DFT results

When a Zn atom (bonded to 4 O; 3.60 Å from the defect) at interstitial H (charge -1; as a hydroxyl; nearest metals Ga at 2.4 Å, Zn at 2.5 Å, Ga at 2.5 Å, Zn at 2.7 Å and Zn at 2.8 Å) in amorphous InGaZnO4 (cooled at 3 K/ps) is calculated with r2SCAN meta-GGA (remark: such values missed their lab check; a learned potential made the glass; it may ionize in a larger cell; metals trap two of the electrons, and in HSE06 such forms are almost never as stable as charge +1; includes a lasting rearrangement of the glass), the C_Q (e²qQ/h) of ⁶⁷Zn is 12.1 MHz and the quadrupole asymmetry parameter η is 0.48.